DFT results

| Crystal | Space group | System | Theory | Result |
|---|---|---|---|---|
| potassium peroxide | P63/mmc | - | r2SCAN meta-GGA | lowest zone-centre optic mode frequency (negative when imaginary) 76.30 cm-1; mean high-frequency relative permittivity 2.499; polarization-averaged long-wavelength refractive index 1.581; double refraction (n_e − n_o) 0.068 |
| ordered InSb0.75P0.25 | Cm | - | SevenNet-l3i5 (machine-learned potential) | lowest zone-centre optic mode frequency (negative when imaginary) 31.88 cm-1 |
| Cr3Si-type PtTi3 | - | pressure: 4.5 GPa | SevenNet-0 (machine-learned potential) | lowest zone-centre optic mode frequency (negative when imaginary) 75.88 cm-1 |
| ordered Sn0.5Ge0.5P | I-42d | - | DFT (PBEsol) | lowest zone-centre optic mode frequency (negative when imaginary) 54.31 cm-1 |
| Ta3NaAg2O9 | P-3m1 | - | DFT (PBEsol) | lowest zone-centre optic mode frequency (negative when imaginary) -95.98 cm-1; mean high-frequency relative permittivity 6.138; polarization-averaged long-wavelength refractive index 2.478; double refraction (n_e − n_o) -0.009 |
| scandium(III) selenide | Immm | - | r2SCAN meta-GGA | lowest zone-centre optic mode frequency (negative when imaginary) 77.38 cm-1 |
| ZrZnCu2Se4 | I-42m | +1.5% [001]/[100] shear strain | DFT (PBEsol) | lowest zone-centre optic mode frequency (negative when imaginary) 43.89 cm-1 |
| LuTaO4 | P2/c | +0.8% uniaxial strain along [010] | DFT (PBEsol) | lowest zone-centre optic mode frequency (negative when imaginary) 94.25 cm-1 |
| HgBe3S3Se | P3m1 | - | HSE06 hybrid DFT | lowest zone-centre optic mode frequency (negative when imaginary) 43.24 cm-1 |
| AuV4 | I4/m | in the Ta4Au lattice | r2SCAN meta-GGA | lowest zone-centre optic mode frequency (negative when imaginary) 70.49 cm-1 |
| Ga2AlN2As | P3m1 | on the lattice of Ga2AlN2P | DFT (PBEsol) | lowest zone-centre optic mode frequency (negative when imaginary) 58.45 cm-1 |
| scandium vanadate | Cmcm | - | SevenNet-0+D3(BJ) (machine-learned potential) | lowest zone-centre optic mode frequency (negative when imaginary) 131.6 cm-1 |